Calculated properties

| Crystal | System | Method | Remark | Result |
|---|---|---|---|---|
| amorphous InGaZnO4 | Zn atom (neighbours O at 1.98, 2.03, 2.07, 2.13 and 2.25 Å; nearest metal Ga at 3.02 Å; 2.31 Å from the defect) at interstitial H (charge 0; as H on metal; nearest metals Zn at 1.8 Å, Zn at 2.3 Å, In at 3.2 Å, Ga at 3.2 Å and In at 3.3 Å) | HSE06 on r2SCAN geometries | a learned potential made the glass; the structure isn't a minimum in HSE06; the isotropic part lacks core polarization; this form is never the stable one in HSE06 | ⁶⁷Zn isotropic hyperfine parameter A_iso -12.6 MHz; ⁶⁷Zn hyperfine principal value (smallest in magnitude) -9.5 MHz; intermediate-magnitude principal component of the zinc-67 hyperfine interaction -13.8 MHz; largest-magnitude ⁶⁷Zn A-tensor principal component -14.5 MHz |
| amorphous phase of In-Ga-Zn-O with 1:1:2 cation stoichiometry | Zn atom (neighbours O at 1.94, 1.98, 2.17 and 2.26 Å; nearest metal Ga at 2.72 Å; 2.15 Å from the defect) at an O vacancy (charge +1; the missing O was bonded to 1 In, 1 Ga and 2 Zn; nearest metals Zn at 2.2 Å, Ga at 2.3 Å, In at 2.5 Å, Zn at 2.7 Å and Zn at 2.9 Å) | LAK on r2SCAN geometries | not checked against measurements; a learned potential made the glass; the isotropic part lacks core polarization; this form is never the stable one in HSE06 | ⁶⁷Zn isotropic hyperfine parameter A_iso 104 MHz; ⁶⁷Zn hyperfine principal value (smallest in magnitude) 94.0 MHz; intermediate-magnitude principal component of the zinc-67 hyperfine interaction 102 MHz; largest-magnitude ⁶⁷Zn A-tensor principal component 117 MHz |
| amorphous Ga-Zn oxide (Ga:Zn = 1:5) | Zn atom (neighbours O at 1.94, 1.95 and 2.02 Å; nearest metal Zn at 2.76 Å; 1.75 Å from the defect) at an O vacancy (charge +1; the missing O was bonded to 4 Zn; nearest metals Zn at 1.8 Å, Zn at 1.9 Å, Zn at 2.4 Å, Zn at 3.0 Å and Zn at 3.1 Å) | r2SCAN | not checked against measurements; a learned potential made the glass; the isotropic part lacks core polarization; this form is never the stable one in HSE06 | ⁶⁷Zn isotropic hyperfine parameter A_iso 217 MHz; ⁶⁷Zn hyperfine principal value (smallest in magnitude) 206 MHz; intermediate-magnitude principal component of the zinc-67 hyperfine interaction 207 MHz; largest-magnitude ⁶⁷Zn A-tensor principal component 237 MHz |
| amorphous phase of In-Ga-Zn-O with 1:3:6 cation stoichiometry | Zn atom (neighbours O at 1.95, 1.97, 1.99 and 2.05 Å; nearest metal Zn at 3.03 Å; 4.53 Å from the defect) at an O vacancy (charge +1; the missing O was bonded to 2 Ga and 2 Zn; nearest metals Ga at 1.8 Å, Zn at 1.9 Å, Ga at 2.4 Å, Zn at 2.4 Å and Ga at 3.5 Å) | HSE06 on r2SCAN geometries | not checked against measurements; a learned potential made the glass; the isotropic part lacks core polarization; this form is never the stable one in HSE06 | ⁶⁷Zn isotropic hyperfine parameter A_iso 6.9 MHz; ⁶⁷Zn hyperfine principal value (smallest in magnitude) 6.3 MHz; intermediate-magnitude principal component of the zinc-67 hyperfine interaction 6.6 MHz; largest-magnitude ⁶⁷Zn A-tensor principal component 7.7 MHz |
| amorphous In-Ga-Zn oxide (In:Ga:Zn = 1:3:2) | metal with the most spin at interstitial H (charge 0; with a neutral H atom or a hole on O) | r2SCAN | a learned potential made the glass; the isotropic part lacks core polarization; such forms are almost never the stable ones; most sites ionize in HSE06 | isotropic ⁶⁷Zn hyperfine coupling (mean over 8 sites where that is Zn) -26.0 MHz; isotropic ⁶⁷Zn hyperfine coupling (lowest of 8 sites where that is Zn) -54.0 MHz; isotropic ⁶⁷Zn hyperfine coupling (highest of 8 sites where that is Zn) 21.0 MHz; scatter (1σ) of the isotropic ⁶⁷Zn hyperfine coupling (over 8 sites where that is Zn) 26 MHz |
| amorphous Ga-Zn oxide (Ga:Zn = 1:1) | Zn atom (neighbours O at 1.94, 1.95, 2.05, 2.28 and 2.28 Å; nearest metal Zn at 2.76 Å; 4.37 Å from the defect) at an O vacancy (charge +1; the missing O was bonded to 2 Ga and 1 Zn; nearest metals Ga at 1.6 Å, Zn at 2.6 Å, Ga at 2.7 Å, Ga at 3.1 Å and Zn at 3.2 Å) | HSE06 on r2SCAN geometries | not checked against measurements; a learned potential made the glass; the isotropic part lacks core polarization; this form is never the stable one in HSE06 | ⁶⁷Zn isotropic hyperfine parameter A_iso 12.7 MHz; ⁶⁷Zn hyperfine principal value (smallest in magnitude) 11.9 MHz; intermediate-magnitude principal component of the zinc-67 hyperfine interaction 12.2 MHz; largest-magnitude ⁶⁷Zn A-tensor principal component 13.9 MHz |
| non-crystalline Ga-Zn oxide of metal composition Ga:Zn = 1:2 | Zn atom (neighbours O at 1.96, 1.96, 2.06 and 2.07 Å; nearest metal Zn at 2.88 Å; 4.1 Å from the defect) at an O vacancy (charge +1; the missing O was bonded to 1 Ga and 3 Zn; nearest metals Ga at 1.9 Å, Zn at 2.2 Å, Zn at 2.3 Å, Zn at 2.5 Å and Zn at 3.5 Å) | LAK on r2SCAN geometries | not checked against measurements; a learned potential made the glass; it may ionize in a larger cell; the isotropic part lacks core polarization; this form is never the stable one in HSE06 | ⁶⁷Zn isotropic hyperfine parameter A_iso 12.9 MHz; ⁶⁷Zn hyperfine principal value (smallest in magnitude) 12.4 MHz; intermediate-magnitude principal component of the zinc-67 hyperfine interaction 12.6 MHz; largest-magnitude ⁶⁷Zn A-tensor principal component 13.7 MHz |
| non-crystalline Ga-Zn oxide of metal composition Ga:Zn = 2:1 | Zn atom (neighbours O at 1.92, 1.97, 2.00 and 2.02 Å; nearest metal Zn at 3.08 Å; 4.44 Å from the defect) at an O vacancy (charge +1; the missing O was bonded to 2 Ga and 1 Zn; nearest metals Ga at 1.9 Å, Zn at 2.3 Å, Ga at 2.4 Å, Ga at 2.9 Å and Ga at 3.3 Å) | r2SCAN | not checked against measurements; a learned potential made the glass; the isotropic part lacks core polarization; this form is never the stable one in HSE06 | ⁶⁷Zn isotropic hyperfine parameter A_iso 22.9 MHz; ⁶⁷Zn hyperfine principal value (smallest in magnitude) 21.9 MHz; intermediate-magnitude principal component of the zinc-67 hyperfine interaction 22.2 MHz; largest-magnitude ⁶⁷Zn A-tensor principal component 24.8 MHz |
| non-crystalline In-Zn oxide of metal composition In:Zn = 1:2 | Zn atom (neighbours O at 1.97, 1.98, 2.03 and 2.11 Å; nearest metal Zn at 2.90 Å; 3.22 Å from the defect) at interstitial H (charge 0; as H on metal; nearest metals Zn at 1.8 Å, Zn at 1.8 Å, In at 3.0 Å, In at 3.1 Å and Zn at 3.2 Å) | LAK on r2SCAN geometries | a learned potential made the glass; the structure isn't a minimum in HSE06; the isotropic part lacks core polarization; this form is never the stable one in HSE06 | ⁶⁷Zn isotropic hyperfine parameter A_iso -7.3 MHz; ⁶⁷Zn hyperfine principal value (smallest in magnitude) -6.4 MHz; intermediate-magnitude principal component of the zinc-67 hyperfine interaction -7.2 MHz; largest-magnitude ⁶⁷Zn A-tensor principal component -8.2 MHz |
| amorphous phase of In-Ga-Zn-O with 2:1:3 cation stoichiometry | Zn atom (neighbours O at 1.91, 1.97 and 2.00 Å; nearest metal Zn at 2.86 Å; 2.16 Å from the defect) at an O vacancy (charge +1; the missing O was bonded to 1 In, 1 Ga and 2 Zn; nearest metals Ga at 1.8 Å, Zn at 2.2 Å, Zn at 2.3 Å, In at 2.5 Å and Zn at 3.5 Å) | r2SCAN | not checked against measurements; a learned potential made the glass; the isotropic part lacks core polarization; this form is never the stable one in HSE06 | ⁶⁷Zn isotropic hyperfine parameter A_iso 25.3 MHz; ⁶⁷Zn hyperfine principal value (smallest in magnitude) 21.9 MHz; intermediate-magnitude principal component of the zinc-67 hyperfine interaction 23.0 MHz; largest-magnitude ⁶⁷Zn A-tensor principal component 30.9 MHz |
| amorphous phase of In-Ga-Zn-O with 1:2:1 cation stoichiometry | Zn atom (neighbours O at 1.92, 1.93, 1.94 and 1.99 Å; nearest metal Ga at 3.01 Å; 4.82 Å from the defect) at an O vacancy (charge +1; the missing O was bonded to 2 Ga and 1 Zn; nearest metals Zn at 1.8 Å, Ga at 1.9 Å, Ga at 2.3 Å, Ga at 2.9 Å and Ga at 3.6 Å) | HSE06 on r2SCAN geometries | not checked against measurements; a learned potential made the glass; the isotropic part lacks core polarization; this form is never the stable one in HSE06 | ⁶⁷Zn isotropic hyperfine parameter A_iso 10.8 MHz; ⁶⁷Zn hyperfine principal value (smallest in magnitude) 9.8 MHz; intermediate-magnitude principal component of the zinc-67 hyperfine interaction 10.2 MHz; largest-magnitude ⁶⁷Zn A-tensor principal component 12.3 MHz |
| amorphous phase of In-Ga-Zn-O with 3:1:2 cation stoichiometry | Zn atom (neighbours O at 1.95, 1.97, 2.06 and 2.10 Å; nearest metal In at 2.94 Å; 4.24 Å from the defect) at interstitial H (charge 0; as H on metal; nearest metals Zn at 1.8 Å, In at 2.3 Å, In at 2.8 Å, Zn at 3.0 Å and Ga at 3.1 Å) | r2SCAN | a learned potential made the glass; the structure isn't a minimum in HSE06; the isotropic part lacks core polarization; this form is never the stable one in HSE06 | ⁶⁷Zn isotropic hyperfine parameter A_iso 8.2 MHz; ⁶⁷Zn hyperfine principal value (smallest in magnitude) 7.2 MHz; intermediate-magnitude principal component of the zinc-67 hyperfine interaction 7.6 MHz; largest-magnitude ⁶⁷Zn A-tensor principal component 9.9 MHz |